Computed values

Al$_7$NP$_6$ [I-4m2, tetragonal] was studied in GGA-PBEsol, where its ΔH$_f$ equals -0.6 eV per atom.
Within GGA-PBEsol, HfW$_2$VC$_4$ [I4/mmm, tetragonal] is found to have a ΔH$_f$ of -0.3 eV per atom.
WSi$_5$C$_6$ [P3m1, trigonal] was studied in AM05, where its ΔH$_f$ equals 0.0 eV per atom.
BaCd$_2$AuZn [I4mm, tetragonal] was studied in PET-MAD-S 1.6 (machine-learned potential), where its ΔH$_f$ equals -0.4 eV per atom.
BaSrScTaO$_6$ [Cm, monoclinic] was studied in GGA-PBEsol, where its ΔH$_f$ equals -3.3 eV per atom.
Within GGA-PBEsol, InY$_2$AlN$_4$ [I-4, tetragonal] is found to have a ΔH$_f$ of -1.1 eV per atom.
Within HSE, Sr4AgAu3P2Sb2 [Imm2] is found to have a ΔH$_f$ of -0.9 eV per atom.
V$_2$CSn MAX phase [P6$_3$/mmc, hexagonal] was studied in r²SCAN, where its ΔH$_f$ equals -0.4 eV per atom.